DFT results

MgSnS₃ (No. 12), temperature: 300 / Boltzmann equation in PET-MAD (on a structure that the potential relaxed and DFT didn't) / cutoff MFP giving half of the total lattice thermal conductivity at 300 K by the BTE with a machine-learned force field 5.5 nm
K₂Mg(CO₃)₂ (potassium magnesium carbonate) (No. 166), temperature: 300 / Boltzmann equation in PET-MAD (on a structure that the potential relaxed and DFT didn't) / cutoff MFP giving half of the total lattice thermal conductivity at 300 K by the BTE with a machine-learned force field 5.2 nm
YVO₄ (yttrium orthovanadate) (No. 141), temperature: 300 / Boltzmann equation in PET-OMat (on a structure that the potential relaxed and DFT didn't) / cutoff MFP giving half of the total lattice thermal conductivity at 300 K by the BTE with a machine-learned force field 17.4 nm
NaNbSe₂ (No. 194), temperature: 300 / Boltzmann equation in PET-MAD (on a structure that the potential relaxed and DFT didn't) / cutoff MFP giving half of the total lattice thermal conductivity at 300 K by the BTE with a machine-learned force field 19.1 nm
ThNiPb (No. 216), temperature: 300 / Boltzmann equation in PET-MAD (on a structure that the potential relaxed and DFT didn't) / cutoff MFP giving half of the total lattice thermal conductivity at 300 K by the BTE with a machine-learned force field 18.7 nm
HgZrTeO₆ (No. 149), temperature: 300 / Boltzmann equation in PET-OMAD (on a structure that the potential relaxed and DFT didn't) / cutoff MFP giving half of the total lattice thermal conductivity at 300 K by the BTE with a machine-learned force field 5.9 nm
BaPdS₂ (No. 63), temperature: 300 / Boltzmann equation in PET-MAD (on a structure that the potential relaxed and DFT didn't) / cutoff MFP giving half of the total lattice thermal conductivity at 300 K by the BTE with a machine-learned force field 9.6 nm
ZrO₂ (zirconium dioxide) (No. 29), temperature: 300 / Boltzmann equation in PET-OMAD (on a structure that the potential relaxed and DFT didn't) / cutoff MFP giving half of the total lattice thermal conductivity at 300 K by the BTE with a machine-learned force field 25.3 nm
TiGeO₄ (No. 65), temperature: 300 / Boltzmann equation in PET-MAD (on a structure that the potential relaxed and DFT didn't) / cutoff MFP giving half of the total lattice thermal conductivity at 300 K by the BTE with a machine-learned force field 22.0 nm
CaCd₂As₂ (No. 164), temperature: 300, grain: 50 / Boltzmann equation in PET-MAD (on a structure that the potential relaxed and DFT didn't) / cutoff MFP giving half of the total lattice thermal conductivity at 300 K by the BTE with a machine-learned force field 33.6 nm / direction-averaged κ_L for 50 nm grains at 300 K from the phonon BTE with an MLIP 1.4 W/mK
TlYB₂O₆ (No. 148), temperature: 300 / Boltzmann equation in PET-MAD (on a structure that the potential relaxed and DFT didn't) / cutoff MFP giving half of the total lattice thermal conductivity at 300 K by the BTE with a machine-learned force field 30.3 nm
HfS₃ (hafnium trisulfide) (No. 11), temperature: 300 / Boltzmann equation in PET-MAD (on a structure that the potential relaxed and DFT didn't) / cutoff MFP giving half of the total lattice thermal conductivity at 300 K by the BTE with a machine-learned force field 90.8 nm
La₂CeO₄F₂ (No. 139), temperature: 300 / Boltzmann equation in PET-OMat (on a structure that the potential relaxed and DFT didn't) / cutoff MFP giving half of the total lattice thermal conductivity at 300 K by the BTE with a machine-learned force field 8.3 nm
CdTiP₂O₈ (No. 12), temperature: 300 / Boltzmann equation in PET-MAD (on a structure that the potential relaxed and DFT didn't) / cutoff MFP giving half of the total lattice thermal conductivity at 300 K by the BTE with a machine-learned force field 3.8 nm
Li₂PtO₂ (No. 71), temperature: 300, grain: 20 / Boltzmann equation in PET-MAD (on a structure that the potential relaxed and DFT didn't) / cutoff MFP giving half of the total lattice thermal conductivity at 300 K by the BTE with a machine-learned force field 22.7 nm / direction-averaged κ_L for 20 nm grains at 300 K from the phonon BTE with an MLIP 5.5 W/mK
PtGeSe (No. 29), temperature: 300 / Boltzmann equation in PET-OMAD (on a structure that the potential relaxed and DFT didn't) / cutoff MFP giving half of the total lattice thermal conductivity at 300 K by the BTE with a machine-learned force field 124.5 nm
MgTiO₂ (No. 160), temperature: 300 / Boltzmann equation in PET-MAD (on a structure that the potential relaxed and DFT didn't) / cutoff MFP giving half of the total lattice thermal conductivity at 300 K by the BTE with a machine-learned force field 25.2 nm
half-Heusler titanium cobalt antimonide (No. 216), temperature: 300 / Boltzmann equation in PET-MAD (on a structure that the potential relaxed and DFT didn't) / cutoff MFP giving half of the total lattice thermal conductivity at 300 K by the BTE with a machine-learned force field 84.7 nm
CeLu2O4Cl2 (I4/mmm), temperature: 300 / Boltzmann equation in PET-OMat (on a structure that the potential relaxed and DFT didn't) / cutoff MFP giving half of the total lattice thermal conductivity at 300 K by the BTE with a machine-learned force field 3.1 nm
HgZrP₂O₈ (No. 119), temperature: 300 / Boltzmann equation in PET-MAD (on a structure that the potential relaxed and DFT didn't) / cutoff MFP giving half of the total lattice thermal conductivity at 300 K by the BTE with a machine-learned force field 20.7 nm
Be₂ZrF₈ (No. 111), temperature: 300 / Boltzmann equation in PET-OMAD (on a structure that the potential relaxed and DFT didn't) / cutoff MFP giving half of the total lattice thermal conductivity at 300 K by the BTE with a machine-learned force field 35.6 nm
BaSrBe₄N₄ (No. 83), temperature: 300 / Boltzmann equation in PET-OMAD (on a structure that the potential relaxed and DFT didn't) / cutoff MFP giving half of the total lattice thermal conductivity at 300 K by the BTE with a machine-learned force field 8.7 nm
K₂ZnO₂ (No. 139), temperature: 300 / Boltzmann equation in PET-MAD (on a structure that the potential relaxed and DFT didn't) / cutoff MFP giving half of the total lattice thermal conductivity at 300 K by the BTE with a machine-learned force field 6.8 nm
Na₂S (sodium sulphide) (No. 189), temperature: 300 / Boltzmann equation in PET-MAD (on a structure that the potential relaxed and DFT didn't) / cutoff MFP giving half of the total lattice thermal conductivity at 300 K by the BTE with a machine-learned force field 4.2 nm